Computed values

Task: estimate the HSE06-D3(BJ)//r2SCAN+rVV10 result for the etch step (*O)(*Si)(*SiF)SiF + HF(g) → (*Si)(*SiF)SiF2···*OH (HF adding across the Si-O back bond; O inserted in one of its back bonds) on F-terminated Si(100)-(2×1) (one F per dimer atom) (1.18 nm² surface cell) (remark: its k-points omit Γ, so the gap may be too wide).
Answer: computed thin-slab energy gap before the reaction step, taking surface states into account 2.10 eV, highest occupied level of the slab relative to the vacuum level before reaction -7.22 eV, vacuum-referenced lowest unoccupied eigenvalue of the slab prior to the step -5.11 eV, computed band gap of the thin slab at the transition state, including surface states 2.08 eV and computed Eg of the thin slab with adsorbed products, surface states included 1.97 eV

Task: estimate the a collision-limit estimate on CCSD(T)//PBE0-D3(BJ) result for the gas-phase reaction GaMe2(NH2) → GaMe2 + NH2 (remark: not checked against measurements).
Answer: upper bound on log10(k∞/s⁻¹) at 200 °C -25.5, upper bound on log10(k∞/s⁻¹) at 300 °C -17.9 and upper bound on log10(k∞/s⁻¹) at 400 °C -12.6

Task: estimate the ωB97M-V//PBE0-D3(BJ) result for the gas-phase reaction SrCl2 → SrCl + Cl (remark: not checked against measurements).
Answer: BDE_298 482.9 kJ mol⁻¹, reaction Gibbs free energy at 298 K and 1 bar 450 kJ mol⁻¹, reaction Gibbs free energy at 500 K and 1 bar 426 kJ mol⁻¹ and reaction Gibbs free energy at 700 K and 1 bar 403 kJ mol⁻¹

Q: What does r2SCAN+rVV10 give for the reaction MoO2Cl2 → MoOCl2* + O* (dissociative adsorption) on bare Pt(111) (1.07 nm² cell) (remark: its electronic state is in doubt; other bonds change too)?
A: The net charge of the reacting Pt atom from Bader analysis of the transition state is 0.09 e, the net charge of the reacting Mo atom from Bader analysis of the transition state is 2.11 e and the net charge of the reacting O atom from Bader analysis of the transition state is -0.84 e.

Task: estimate the PBEsol result for B substituting for Si at the coincidence interface of B20 CoSi(001) with Ti-terminated TiN(111) (one solute atom per 1.15 nm², matched at 6:15 surface cells, rotated by 0°, TiN strained by 1.5% and -2.4%) (remark: not checked against measurements; an idealized interface, with no sites tried inside the TiN; the interface was relaxed in a higher electronic state).
Answer: E_seg at the most stable segregation site, relative to a substitutional site in bulk CoSi (negative if bound) -1.14 eV

Q: What does rev-vdW-DF2//r2SCAN+rVV10 give for pyrrole adsorbed on amorphous HfO2 with 6.7 OH/nm² (1.19 nm² supercell) (remark: not checked against measurements; one patch of a glass that a learned potential made)?
A: The adsorption energy of the intact molecule, negative when bound is -0.70 eV.

Q: What does harmonic transition-state theory on RPBE//rev-vdW-DF2 give for CH2C(CH)N* → CH2CCH* + N* on the Ni/Si-terminated NiSi(010) surface (lattice parameters b < a < c)?
A: The log10(kf/s⁻¹) at 200 °C is 0.0, the log10(kf/s⁻¹) at 300 °C is 2.4, the log10(kf/s⁻¹) at 400 °C is 4.1 and the log10 of the site-normalized backward rate constant in s⁻¹ at unit coverages, 300 °C is -5.3.

Task: estimate the r2SCAN result for an O atom (bonded to 4 Zn; 3.97 Å from the defect) at interstitial H (charge -1; as H on metal; nearest metals Ga at 1.6 Å, Zn at 2.4 Å, Ga at 3.0 Å, Ga at 3.2 Å and Zn at 3.3 Å) in amorphous Ga-Zn-O with Ga:Zn = 1:1 (remark: not checked against measurements; a learned potential made the glass; usually not the lowest form at this charge; without the cell's charged background, about 0.2 eV higher per unit of positive charge; with the core hole its sign may differ).
Answer: initial-state O 1s core-level shift (CLS) from the mean O binding energy in the defect-free film 0.16 eV and defect-induced initial-state shift in the O 1s binding energy of the same atom 0.03 eV